SCAN+rVV10 run on Mn3NiAl4 (space group C2/m) finished: theoretical band gap = 0.00 eV
r2SCAN run on AlMn3Ta2 (space group Cmmm), under biaxial strain of -1.2% in the (001) plane finished: magnetic moment = 0.31 μB per atom
r2SCAN run on Mg3S5SeZn3 (space group P1) finished: electron effective mass = 0.23 electron masses
SevenNet-l3i5 (machine-learned potential) run on D022 Pd3Ta, under biaxial strain of +0.5% in the (110) plane finished: energy relative to the unstrained cell = 0.665 meV/atom, mean in-plane stress, positive in tension = 1.368 GPa
optB88-vdW run on ordered Cd2SnS0.5Te2.5 (space group P3m1) (remark: doubtful: it includes the strain energy of another functional's geometry) finished: formation energy = -0.33 eV per atom
BEEF-vdW run on Ag6Si (space group P4/mmm) finished: lowest optical phonon at the zone centre (negative if imaginary) = 71.62 cm⁻¹
SCAN+rVV10 run on AgNa2S6Tl3 (space group C2/m), under biaxial strain of +2.25% in the (001) plane finished: volume = 21.7 Å³ per atom
r2SCAN run on C18H8N4Te2 (space group C2/m), under biaxial strain of -1% in the (001) plane finished: density of states within about 0.4 eV of the Fermi level = 0.130 states/eV per atom